{"compound": "substitutional Ge at a top-layer Al site of the Al-terminated RuAl(100) surface", "method": "RPBE on rescaled rev-vdW-DF2 geometries", "remark": "the same calculation in rev-vdW-DF2 missed its lab check on pure metals", "substitution energy (Ge taken from solid Ge, Al returned to solid Al) [eV]": 0.55, "segregation energy (from the like site 5.8 Å deep, negative if this site is favored) [eV]": -0.01}
{"compound": "beta-Ga2O3", "space_group": "C2/m", "system": "Mn on Ga's site, on the Ga site with 6 O neighbours at a mean 2.00 Å, net spin 4 μB at charge 0 and 5 μB at charge -1", "method": "DD-r²SCAN", "remark": "such values missed their lab check", "relaxation energy (charge 0, from the geometry of charge -1) [eV]": 1.46, "Huang Rhys factor (charge 0, from the geometry of charge -1)": 28, "effective phonon energy (charge 0, along the 0/-1 configuration coordinate) [meV]": 49, "relaxation energy (charge -1, from the geometry of charge 0) [eV]": 1.53, "Huang Rhys factor (charge -1, from the geometry of charge 0)": 33, "effective phonon energy (charge -1, along the 0/-1 configuration coordinate) [meV]": 43}
{"compound": "ZnS", "space_group": "F-43m", "system": "90° Shockley partial, Burgers vector 1/6⟨112⟩, line along ⟨110⟩, glide plane (111), lowest core structure found, dipole array with cores 18 Å apart", "method": "dielectric-dependent r²SCAN hybrid on r²SCAN geometries", "remark": "not checked against measurements; a split core, whose energy depends on the cell", "line energy (core, elastic and stacking fault parts, mean of the S and Zn cores) [eV/Å]": 0.606}
{"compound": "B-O bond-breaking step in the acid hydrolysis of borosilicate glass by aqueous H3O⁺ (cluster model BF2-OSi(OH)3)", "system": "3 additional explicit water molecules, 1 M etchant, associative mechanism", "method": "LC-ωPBE-D3(BJ)/SMD//B3LYP-D4", "remark": "this method missed its lab check; no saddle was found, so a constrained structure stands in for it; probably too high, as the hydronium must stay beside the bond", "Gibbs energy of the third transition state relative to the separated reactants (B-O breaks and H transfer, 25 °C) [kJ/mol]": 48.1}
{"compound": "bare TiN(100)", "system": "reaction MoO2Cl2 → MoO2Cl* + Cl*, 1.16 nm² cell", "method": "optB88-vdW//r²SCAN+rVV10", "remark": "not checked against measurements", "reaction energy (from the separated reactants to the adsorbed products) [eV]": -3.77}
{"compound": "reaction SiH2(OH)-SiH2OH + OH⁻ (Si-Si cleavage, aqueous, Si cluster model)", "system": "3 additional explicit water molecules, 1 M etchant, associative mechanism", "method": "B3LYP-D4/C-PCM", "remark": "this method missed its lab check", "Gibbs energy rise at 25 °C (between the two points that set ωB97M-V's barrier) [kJ/mol]": 68.5}
{"compound": "gaseous Fe(C4H6)(CO)2", "system": "name: (butadiene)dicarbonyliron", "method": "ωB97X-D3(BJ)", "remark": "a ground state's spin is unsure", "zero-point energy [eV]": 2.835}
{"compound": "Ir(111)-(2×2) with 0.25 ML of O in fcc sites", "system": "C atom (in C2H5Zn; bonded to 2 H, C and Zn) of reacted ZnEt2 (split into C2H5Zn (on Ir) and C2H5 (on Ir)), at a coverage of 0.98/nm²", "method": "RPBE ΔSCF on r²SCAN+rVV10 geometries", "remark": "not checked against measurements; other products may be lower", "core-level C 1s binding-energy shift (relative to C bonded to 2 H, C and Zn in gaseous ZnEt2, after adding the adsorbate-free surface's work function) [eV]": -1.05}
{"compound": "amorphous multicomponent oxide with In, Ga and Zn cations in a mole ratio of 5:1:6", "system": "Zn atom (bonded to 3 O at 1.89 to 1.92 Å), melt-quench model no. 1, without defects", "method": "r2SCAN", "remark": "such values missed their lab check; a learned potential made the glass", "quadrupole coupling C_Q of ⁶⁷Zn [MHz]": 50.1, "field-gradient asymmetry η": 0.39}
{"compound": "acac adsorbed on Ni/Si-terminated NiSi(010) (axes b < a < c)", "system": "acac: acetylacetonate", "method": "rev-vdW-DF2", "net Bader charge on the adsorbate [e]": -2.19, "work function change on adsorption (one adsorbate per 1.16 nm²) [eV]": -0.50, "highest harmonic wavenumber of the adsorbate [cm-1]": 3033}
{"compound": "Al2O3 on (0001)-oriented GaN", "system": "Al atom (bonded to 4 O at 1.86 to 2.05 Å; 1.7 Å from the defect's centre; 4.1 Å into the amorphous Al2O3 from the interface at the Ga face (0001) of GaN) at an O vacancy (charge 0; 3.6 Å into the amorphous Al2O3 from the interface at the Ga face (0001) of GaN) in a stack", "method": "HSE06 ΔSCF", "remark": "atoms' shifts narrowly missed their lab check; one small model of the interface; the glass has partly ordered; the frozen core made Al's shifts 12% off in test molecules", "core-level Al 2p binding-energy shift (relative to the same atom without the defect) [eV]": -0.97}
{"compound": "Ta substituting for Mo adjacent to V_S in free-standing monolayer 2H-MoS2", "method": "HSE06", "remark": "such sites, shapes and spins missed their lab check", "distance from the Ta atom to its nearest neighbour, S (charge +1) [Å]": 2.37, "Bader charge of the Ta atom (charge +1) [e]": 1.78, "net spin moment (charge 0) [μB]": 1, "distance from the Ta atom to its nearest neighbour, S (charge 0) [Å]": 2.40, "Bader charge of the Ta atom (charge 0) [e]": 1.77, "net spin moment (charge -1) [μB]": 0.0}
{"compound": "clean W(110)", "system": "reaction C2H5O* + H2O → EtOH + OH* at a full inhibitor layer of ethanol (bound by EtOH → C2H5O* + ½ H2; 6.7 per nm²), surface cell area 1.48 nm²", "method": "RPBE//r²SCAN+rVV10", "remark": "r2SCAN+rVV10 missed its lab check on layers' densities and losses; includes a rearrangement of the surface", "activation barrier (from the adsorbed state) [eV]": 0.00}
{"compound": "I + Xe system (two neutral atoms in free space)", "system": "lowest-energy spin-unrestricted solution found", "method": "scalar-relativistic r²SCAN", "net number of unpaired spins (2.8 Å apart)": 1, "net number of unpaired spins (3 Å apart)": 1, "net number of unpaired spins (3.25 Å apart)": 1, "net number of unpaired spins (3.5 Å apart)": 1}
{"compound": "oxygen vacancy in amorphous indium–gallium–zinc oxide (In:Ga:Zn atomic ratio 1:1:4)", "system": "average for O sites with 4 Zn nearest neighbors", "method": "r2SCAN", "remark": "a learned potential made the glass; not checked against measurements", "energy relative to the average O site (charge +2) [eV]": -0.01}
{"compound": "single Rh adatom at a B-type step on Rh(111) with 50% Al in the edge row, at every other site", "method": "transition-state theory on PBEsol", "remark": "the same calculation in r2SCAN+rVV10 missed its lab check on barriers; the adatom is metastable, as it's lower once it enters or rearranges the surface; the added element's arrangement is assumed", "rate per path of hopping along the step's foot (25 °C) [s⁻¹]": 19, "rate per path of hopping along the step's foot (100 °C) [s⁻¹]": 2900, "rate per path of hopping along the step's foot (250 °C) [s⁻¹]": 900000, "rate per path of hopping along the step's foot (400 °C) [s⁻¹]": 2.2e+07}
{"compound": "F in place of one Mo atom 5.2 Å below the Mo(111) surface", "system": "F relaxes off the site", "method": "RPBE on rescaled rev-vdW-DF2 geometries", "remark": "the same calculation in rev-vdW-DF2 missed its lab check on pure metals", "substitution energy (F taken from gaseous HF minus ½ H2, Mo returned to solid Mo) [eV]": 4.14}
{"compound": "amorphous Si2N2O (1.7 NH2/nm², 3.4 OH/nm², 3.4 NH/nm²)", "system": "reaction N-H* + Hf(NEtMe)4 → N-Hf(NEtMe)3* + HNEtMe (Hf(NEtMe)4 = tetrakis(ethylmethylamido)hafnium), 1.18 nm² supercell, gas pressure 10 Pa", "method": "transition-state theory on HSE06-D3(BJ)//r²SCAN+rVV10", "remark": "r2SCAN+rVV10 missed its lab check on sticking probabilities; crowded by its periodic images; its edge-sharing tetrahedra may be unusually reactive; one patch of a glass that a learned potential made; the slab has a lower form; with estimated vibrations", "log10 of the rate constant of the reaction from the adsorbed state in s⁻¹ (250 °C)": 5.0}
{"compound": "adlayer of CHC on Si-terminated IrSi(011) (axes b < a < c)", "system": "supercell area of 1.57 nm²", "method": "optB88-vdW//rev-vdW-DF2", "remark": "not checked against measurements; the surface itself rearranges; lies above a mixture of thinner and denser layers in rev-vdW-DF2", "mean formation energy per adsorbate (6.4 per nm², against CH4(g) and H2(g)) [eV]": 3.58, "mean formation energy per adsorbate (11.4 per nm², against CH4(g) and H2(g)) [eV]": 3.89}
{"compound": "Ti at the Σ7 (0001) twist grain boundary in hcp Ru", "system": "one solute atom per 1.33 nm²", "method": "r2SCAN", "remark": "this method missed its lab check", "segregation energy from a substitutional site in bulk Ru (negative if bound) (most stable site) [eV]": -0.38}
{"compound": "decomposition of surface-bound CH3CH2CH2CH3 to CH3CH2CH2CH2* and H* on Ru/Si-terminated CsCl-type RuSi (110)", "method": "harmonic transition-state theory on RPBE//rev-vdW-DF2", "remark": "the reactant is unbound in this method, so this means little", "log10 of the forward rate constant in s⁻¹ (200 °C)": -0.6, "log10 of the forward rate constant in s⁻¹ (300 °C)": 1.6, "log10 of the forward rate constant in s⁻¹ (400 °C)": 3.2}
{"compound": "rutile SnO2", "space_group": "P42/mnm", "system": "Mo on Sn's site", "method": "DD-RSH-CAM", "emission width at 300 K (electron capture at charge +2) [eV]": 0.67}
{"compound": "amorphous Ga-Zn oxide (Ga:Zn = 1:5)", "system": "Zn atom (neighbours O at 1.94, 1.96 and 1.98 Å; H at 1.72 and 1.82 Å; nearest metal Ga at 3.05 Å; 1.72 Å from the defect) at an O vacancy holding two H (charge +1; as two H on metals; the missing O was bonded to 2 Ga and 1 Zn; nearest metals Ga at 1.7 Å, Zn at 1.8 Å, Ga at 2.9 Å, Zn at 3.5 Å and Zn at 3.5 Å)", "method": "r2SCAN", "remark": "a learned potential made the glass; the isotropic part lacks core polarization; this form is never the stable one in HSE06", "isotropic ⁶⁷Zn hyperfine coupling [MHz]": -70.5, "principal ⁶⁷Zn hyperfine value (smallest in size) [MHz]": -52.2, "principal ⁶⁷Zn hyperfine value (middle in size) [MHz]": -69.4, "principal ⁶⁷Zn hyperfine value (largest in size) [MHz]": -89.9}
{"compound": "fcc-Cu(111)/melt-quenched-TaN/fcc-Cu(111) stack with a barrier of about 10 Å", "system": "lowest-energy of 3 small samples, listed bottom to top, close-packed rows parallel, both leads aligned", "method": "PBEsol + Landauer transport", "remark": "the same calculation in r2SCAN missed its lab check on sharp joins of pure metals; a learned potential made the glass", "specific resistance [fΩ m²]": 3.06, "mean electron reflection probability [%]": 77.3, "Landauer conductance per area [×10¹⁵ S/m²]": 0.2524}